Computed values

At the DFT-r2SCAN level, the (101) surface of Sc5Ni3 (space group Pnma) (remark: on (101), next to Sc) shows a CH$_4$ dissociation barrier starting from the gas-phase molecule at the r2SCAN level of 0.35 eV, an E$_a$(CH$_4$* dissociation, r2SCAN) of 0.57 eV and a r2SCAN transition-state energy for CH$_4$ dissociation of 0.35 eV.

According to DFT-r2SCAN, Pd$_3$Te$_2$(10$\bar{1}$1) (space group R32) (remark: on (10−11), next to Pd) has a CH$_4$ dissociation barrier starting from the gas-phase molecule at the r2SCAN level of 1.7 eV, an E$_a$(CH$_4$* dissociation, r2SCAN) of 1.78 eV, a r2SCAN transition-state energy for CH$_4$ dissociation of 1.70 eV and a dissociative chemisorption energy of CH$_4$ with fragments on neighbouring sites at the r²SCAN level of 1.46 eV.

At the DFT-r2SCAN level, the (111) surface of Ni7Si (space group Fm-3m) (remark: on the Ni side of (111), next to Ni) shows a CH$_4$ dissociation barrier starting from the gas-phase molecule at the r2SCAN level of 0.84 eV, a dissociative chemisorption energy of CH$_4$ with fragments on neighbouring sites at the r²SCAN level of 0.05 eV and a r2SCAN transition-state energy for CH$_4$ dissociation of 0.84 eV.

At the DFT-r2SCAN level, AlNb$_3$Zr$_2$GeSi$_2$(010) (space group Pnma) (remark: on (010), next to Nb and Zr) shows a CH$_4$ dissociation barrier starting from the gas-phase molecule at the r2SCAN level of 0.77 eV, an E$_a$(CH$_4$* dissociation, r2SCAN) of 0.88 eV, a r2SCAN transition-state energy for CH$_4$ dissociation of 0.77 eV and a dissociative chemisorption energy of CH$_4$ with fragments on neighbouring sites at the r²SCAN level of -0.25 eV.

At the DFT-r2SCAN level, GaNi$_2$Sb(010) (space group Cmcm) (remark: on the Ga side of (010), next to Ni) shows a CH$_4$ dissociation barrier starting from the gas-phase molecule at the r2SCAN level of 1.03 eV, a r2SCAN transition-state energy for CH$_4$ dissociation of 1.03 eV and a dissociative chemisorption energy of CH$_4$ with fragments on neighbouring sites at the r²SCAN level of 0.78 eV.

According to DFT-r2SCAN, RuZrRhScTe$_2$(11$\bar{2}$0) (space group R3m) (remark: on (11−20), C next to Ru and Zr, H to Ru) has a CH$_4$ dissociation barrier starting from the gas-phase molecule at the r2SCAN level of 0.28 eV, an E$_a$(CH$_4$* dissociation, r2SCAN) of 0.53 eV and a r2SCAN transition-state energy for CH$_4$ dissociation of 0.28 eV.

According to DFT-r2SCAN, the (110) surface of Sr3Ge2 (space group P4/mbm) (remark: on (110), C next to Sr, H to Ge and Sr) has a CH$_4$ dissociation barrier starting from the gas-phase molecule at the r2SCAN level of 0.90 eV, an E$_a$(CH$_4$* dissociation, r2SCAN) of 1.04 eV, a r2SCAN transition-state energy for CH$_4$ dissociation of 0.90 eV and a dissociative chemisorption energy of CH$_4$ with fragments on neighbouring sites at the r²SCAN level of 0.19 eV.

At the DFT-r2SCAN level, FeB-type TiSi(210) (space group Pnma) (remark: on (210), C next to Ti, H to Si and Ti) shows a CH$_4$ dissociation barrier starting from the gas-phase molecule at the r2SCAN level of 1.08 eV, an E$_a$(CH$_4$* dissociation, r2SCAN) of 1.24 eV, a r2SCAN transition-state energy for CH$_4$ dissociation of 1.08 eV and a dissociative chemisorption energy of CH$_4$ with fragments on neighbouring sites at the r²SCAN level of 0.81 eV.

According to DFT-r2SCAN, Sn$_2$Zr$_2$Y$_3$Sb(100) (space group Cmcm) (remark: on the Y side of (100), C next to Y, H to Y and Zr) has a CH$_4$ dissociation barrier starting from the gas-phase molecule at the r2SCAN level of 0.23 eV, an E$_a$(CH$_4$* dissociation, r2SCAN) of 0.46 eV and a r2SCAN transition-state energy for CH$_4$ dissociation of 0.23 eV.

According to DFT-r2SCAN, the (001) surface of Ni21B20 (space group C2/m) (remark: on the second side of (001), next to Ni) has a CH$_4$ dissociation barrier starting from the gas-phase molecule at the r2SCAN level of 0.36 eV, an E$_a$(CH$_4$* dissociation, r2SCAN) of 0.81 eV, a r2SCAN transition-state energy for CH$_4$ dissociation of 0.36 eV and a dissociative chemisorption energy of CH$_4$ with fragments on neighbouring sites at the r²SCAN level of -0.07 eV.

According to DFT-r2SCAN, Al$_{12}$Ir$_2$Ni$_9$CoLa$_{12}$(10$\bar{1}$) (space group Pm) (remark: on the La3CoNi2 side of (10−1), C next to Co and La, H to Co) has a CH$_4$ dissociation barrier starting from the gas-phase molecule at the r2SCAN level of 0.28 eV, an E$_a$(CH$_4$* dissociation, r2SCAN) of 0.43 eV and a r2SCAN transition-state energy for CH$_4$ dissociation of 0.28 eV.

At the DFT-r2SCAN level, Sr$_3$SbO(110) (space group Pm$\bar{3}$m) (remark: on (110), next to Sr) shows a CH$_4$ dissociation barrier starting from the gas-phase molecule at the r2SCAN level of 0.97 eV, an E$_a$(CH$_4$* dissociation, r2SCAN) of 1.12 eV and a r2SCAN transition-state energy for CH$_4$ dissociation of 0.97 eV.

According to DFT-r2SCAN, the (001) surface of La2ZnO2 (space group I4/mmm) (remark: on the La side of (001), next to La) has a CH$_4$ dissociation barrier starting from the gas-phase molecule at the r2SCAN level of 0.80 eV, a dissociative chemisorption energy of CH$_4$ with fragments on neighbouring sites at the r²SCAN level of -0.88 eV and a r2SCAN transition-state energy for CH$_4$ dissociation of 0.80 eV.

According to DFT-r2SCAN, Cu$_5$RhSr$_6$As$_6$(11$\bar{2}$2) (space group P$\bar{6}$2m) (remark: on the RhCu2As3 side of (11−22), C next to Rh and Sr, H to Rh) has a CH$_4$ dissociation barrier starting from the gas-phase molecule at the r2SCAN level of 0.29 eV, an E$_a$(CH$_4$* dissociation, r2SCAN) of 0.48 eV and a r2SCAN transition-state energy for CH$_4$ dissociation of 0.29 eV.

According to DFT-r2SCAN, the (001) surface of KW5ReAsTe7 (space group P1) (remark: on the K side of (001), next to Re) has a CH$_4$ dissociation barrier starting from the gas-phase molecule at the r2SCAN level of 0.69 eV, an E$_a$(CH$_4$* dissociation, r2SCAN) of 0.81 eV and a r2SCAN transition-state energy for CH$_4$ dissociation of 0.69 eV.

According to DFT-r2SCAN, Ga$_4$Ni$_5$Co$_2$Sb$_4$(01$\bar{1}$11) (space group R$\bar{3}$m) (remark: on (0 1 −1 11), next to Co) has a CH$_4$ dissociation barrier starting from the gas-phase molecule at the r2SCAN level of 0.96 eV and a r2SCAN transition-state energy for CH$_4$ dissociation of 0.96 eV.

At the DFT-r2SCAN level, the (010) surface of La2MgTiO6 (space group P21/c) (remark: on (010), C next to La, H to La and O) shows a CH$_4$ dissociation barrier starting from the gas-phase molecule at the r2SCAN level of 0.92 eV, an E$_a$(CH$_4$* dissociation, r2SCAN) of 1.13 eV and a r2SCAN transition-state energy for CH$_4$ dissociation of 0.92 eV.

At the DFT-r2SCAN level, the (100) surface of FePt5I12 (space group I-4m2) (remark: on (100), next to Pt) shows a CH$_4$ dissociation barrier starting from the gas-phase molecule at the r2SCAN level of 0.64 eV, a r2SCAN transition-state energy for CH$_4$ dissociation of 0.64 eV and a dissociative chemisorption energy of CH$_4$ with fragments on neighbouring sites at the r²SCAN level of -0.04 eV.

According to DFT-r2SCAN, the (100) surface of Ga3AlSb4 (space group P-43m) (remark: on (100), C next to Ga, H to Sb) has a CH$_4$ dissociation barrier starting from the gas-phase molecule at the r2SCAN level of 2 eV, a dissociative chemisorption energy of CH$_4$ with fragments on neighbouring sites at the r²SCAN level of 0.44 eV and a r2SCAN transition-state energy for CH$_4$ dissociation of 2.00 eV.

According to DFT-r2SCAN, VTiRhO$_6$(100) (space group P2$_1$) (remark: on (100), C next to Rh, H to O and Rh) has a CH$_4$ dissociation barrier starting from the gas-phase molecule at the r2SCAN level of 0.29 eV, an E$_a$(CH$_4$* dissociation, r2SCAN) of 0.80 eV and a r2SCAN transition-state energy for CH$_4$ dissociation of 0.29 eV.

According to DFT-r2SCAN, the (201) facet of LaMgAl3C2N2 (space group C2/m, #12) (remark: on (201), C next to La, H to La and N) has a CH$_4$ dissociation barrier starting from the gas-phase molecule at the r2SCAN level of 0.51 eV, an E$_a$(CH$_4$* dissociation, r2SCAN) of 0.69 eV and a r2SCAN transition-state energy for CH$_4$ dissociation of 0.51 eV.

At the DFT-r2SCAN level, CaSrSi(001) (space group Pnma) (remark: on (001), C next to Ca and Sr, H to Ca, Si and Sr) shows a CH$_4$ dissociation barrier starting from the gas-phase molecule at the r2SCAN level of 0.81 eV, an E$_a$(CH$_4$* dissociation, r2SCAN) of 0.94 eV and a r2SCAN transition-state energy for CH$_4$ dissociation of 0.81 eV.

At the DFT-r2SCAN level, the (001) surface of Lu17HfZr7Al15C32 (space group Cm) (remark: on the HfAl7 side of (001), C next to Hf, H to C and Hf) shows a CH$_4$ dissociation barrier starting from the gas-phase molecule at the r2SCAN level of 0.63 eV, an E$_a$(CH$_4$* dissociation, r2SCAN) of 0.99 eV and a r2SCAN transition-state energy for CH$_4$ dissociation of 0.63 eV.

According to DFT-r2SCAN, the (001) surface of Be18Zr19Te18 (space group Pmm2) (remark: on the Zr side of (001), next to Zr) has a CH$_4$ dissociation barrier starting from the gas-phase molecule at the r2SCAN level of 0.37 eV, an E$_a$(CH$_4$* dissociation, r2SCAN) of 0.63 eV, a r2SCAN transition-state energy for CH$_4$ dissociation of 0.37 eV and a dissociative chemisorption energy of CH$_4$ with fragments on neighbouring sites at the r²SCAN level of -0.79 eV.